1. cubic Sc2O3 [Ia-3], F on O's site, charge +1, atom: Sc with 5 O at 2.03 to 2.14 Å and 1 F at 2.25 Å, 2.3 Å from the defect: PBEsol ΔSCF on r2SCAN geometries (remark: such values missed their lab check, which had only other elements) Sc 2p binding energy shift with respect to the corresponding site in the pristine bulk 0.44 eV, Sc 2p binding energy minus its site-averaged value in the defect-free lattice 0.42 eV
2. interstitial O in amorphous Ga-Zn oxide (Ga:Zn = 5:1), at a site where it rests at charge 0 as a peroxide ion, with O bonded to Ga at 2.00 Å, Zn at 2.32 Å, and O bonded to Ga at 1.89 Å, Ga at 1.93 Å, Fermi level at the conduction band minimum, against ½O2: HISS (remark: a learned potential made the glass; not checked against measurements, and a related check on crystals missed; one site in one model) formation energy in charge state 0 1.10 eV, formation energy in charge state -2 -3.29 eV
3. a-Si3N4 with an areal density of 4.3 per nm² for NH2 and 4.3 per nm² for NH, reaction N-H* + MoO2Cl2 → N-MoO2Cl* + HCl at a full inhibitor layer of CF3C2H4SH (bound by CF3C2H4SH + NH2* → C3H4SF3* + NH3; 3.4 per nm²), 10 Pa gas pressure, 1.16 nm² cell: transition-state theory on rev-vdW-DF2//r2SCAN+rVV10 (remark: not checked against measurements; an unconfirmed saddle; its edge-sharing tetrahedra may be unusually reactive; one patch of a glass that a learned potential made; the slab has a lower form; with estimated vibrations) base-10 logarithm of the unimolecular rate constant from the adsorbed state in s⁻¹ at 400 °C 1.4
4. MgO [Fm-3m], vacancy of O next to a vacancy of O, charge 0: r2SCAN (remark: leaves out electrons in basins with no nucleus) mean Bader charge per atom for 2 Mg atoms lying 1.5 Å from the defect center 1.58 e, mean Bader charge per atom for 4 Mg atoms lying 2.6 Å from the defect center 1.63 e, net atomic charge from Bader analysis for one O atom 2.6 Å from the center of the defect -1.70 e, mean Bader charge per atom for 4 O atoms lying 3.3 Å from the defect center -1.68 e, mean Bader charge per atom for 4 Mg atoms lying 3.3 Å from the defect center 1.63 e, mean Bader charge per atom for 3 O atoms lying 3.9 Å from the defect center -1.68 e
5. Si dangling bond (backed by two Ge and one O) with added CH3 near the interface of HfO2/SiO2 on Si0.75Ge0.25(001) strained to Si, 0.4 Å inside Si0.75Ge0.25 from its lower (001) interface with SiO2 (interface 4): HSE06 (remark: one site in one model; shallow levels aren't counted; a lower structure may be missing) charge state with the lowest formation energy at every Fermi level in the Si0.75Ge0.25 gap 0.00 e
6. Ge in place of one Al atom 1.1 Å below the Al-terminated Al3Ti(110) surface: rev-vdW-DF2 (remark: this method missed its lab check on pure metals) energy to replace one aluminum atom with germanium using the elemental solids as reservoirs -0.25 eV, solute segregation energy (zero at the corresponding site 4.0 Å deep, negative where this site is more stable) -0.03 eV
7. reaction MoCp2* → Mo(cyclo[CCHCHCHCH])(Cp)* + H* on Mo(110): harmonic transition-state theory on r2SCAN+rVV10//rev-vdW-DF2 (remark: the same calculation in rev-vdW-DF2 missed its lab check on barriers) log10 of the rate constant of the forward reaction in s⁻¹ at 200 °C 5.1, log10 of the rate constant of the forward reaction in s⁻¹ at 300 °C 6.5, log10 of the rate constant of the forward reaction in s⁻¹ at 400 °C 7.5, log10 of the backward rate constant in site⁻¹ s⁻¹ at 300 °C and unit coverages -0.2
8. [Pt(NO3)(H2O)3]+ (solvent: water), square planar, singlet, ligand bound by 1 O; ligand, in any protonation state: nitrate: B3LYP-D4/C-PCM with 12 explicit outer waters mean Pt–O_ligand bond distance 2.039 angstrom, average Pt–Ow bond distance 2.040 angstrom, number of solute–H···OH₂ hydrogen bonds to the outer waters 5, number of solute–outer water hydrogen bonds with the solute as acceptor 4
9. carbon [Fd-3m], complex of a lattice vacancy and a hydrogen interstitial defect (V(C)–H(i)), charge -1, spin 1, about C3v symmetry, nucleus: C with 4 C at 1.49 to 1.55 Å, 1.49 Å from the atom with the most spin, mean of 3 alike: DD-PBE0 on HSE06 geometries A_iso(¹³C) -9.20 MHz, dipolar ¹³C hyperfine coupling constant T (A∥ = a_iso + 2T) 0.65 MHz, N↑ − N↓ in the atom's Voronoi cell -0.006 electrons
10. bare Cu(111), band of the antisymmetric Hf-Cl stretch of Cl bonded to Hf (2 modes per cell) at the reacting site after the step HfCl4 → HfCl3* + Cl*, 0.9 nm² cell: PBEsol (remark: such values missed their lab check in r2SCAN+rVV10; the product may have lower forms) harmonic vibrational frequency (intensity-weighted average) 365 cm-1
11. hydroxylated monoclinic HfO2(001), with 7.6 bridging OH per nm², O atom (in C6H17HfN2O; bonded to H and Hf, and to Hf of the surface) of the adsorbed product of the step O-Hf(NEtMe)3* + H2O → O-Hf(NEtMe)2(OH)* + HNEtMe (earlier: Hf(NEtMe)4 binds at O-H and loses NEtMe as HNEtMe), coverage 0.95 per nm²: r2SCAN ΔSCF on r2SCAN+rVV10 geometries (remark: not checked against measurements; the product may have lower forms) O 1s binding energy shift relative to O bonded to 2 H in gas-phase H2O -2.97 eV, O 1s BE shift, initial-state part (reference: O bonded to 2 H in gas-phase H2O) 0.26 eV, final-state contribution to the O 1s core-level shift relative to O bonded to 2 H in gas-phase H2O -3.23 eV
12. a-Si2N2O surface with 1.7 NH2 nm⁻², 3.4 OH nm⁻² and 3.4 NH nm⁻², reaction OH* + BuSH → SBu* + H2O (BuSH = butanethiol), 10 Pa gas pressure, 1.18 nm² cell: transition-state theory on optB88-vdW//r2SCAN+rVV10 (remark: r2SCAN+rVV10 missed its lab check on sticking probabilities; its edge-sharing tetrahedra may be unusually reactive; one patch of a glass that a learned potential made; the slab has a lower form; with estimated vibrations) log10 of the net turnover frequency in s⁻¹ at 150 °C, neglecting competing reactions -11.3, log10 of the net turnover frequency in s⁻¹ at 250 °C, neglecting competing reactions -9.4, log10 of the net turnover frequency in s⁻¹ at 350 °C, neglecting competing reactions -8.1, log10 of the net turnover frequency in s⁻¹ at 450 °C, neglecting competing reactions -7.2
13. I atom loss from gas-phase GaF2I⁻ to give GaF2⁻: ωB97M-V//ωB97X-D3(BJ) (remark: not checked against measurements) dissociation energy (T = 0 K) 1.85 eV
14. NH3 on clean InAs(110), molecular adsorption, coverage 0.64 nm⁻²: r2SCAN+rVV10 shortest bond from adsorbate N to surface In 2.34 angstrom, maximum change in N–H bond length upon adsorption 0.008 angstrom
15. bare RuAl(110) surface, surface Al atom (bonded to 6 Ru and 4 Al, and to F and C of the adsorbate; level with the adsorbate-free surface's top heavy atom) beside reacted hexafluorobutadiene (split into 3 × F (on Al and Ru) and C4F3 (on Al and Ru)), coverage 1.00 × 10¹⁴ cm⁻²: RPBE ΔSCF on r2SCAN+rVV10 geometries (remark: its lab check passed, but had no case like this; other products may be lower) Al 2p3/2 relative binding energy (substrate line set to zero) 1.14 eV
16. single W adatom on Ru(1 ML, pseudomorphic)/Rh(111): r2SCAN+rVV10 (remark: this method missed its lab check on metal adatoms; the slab's magnetism may be an artefact; the added element's arrangement is assumed) E_ads (vs. isolated atom, negative = bound) -7.254 eV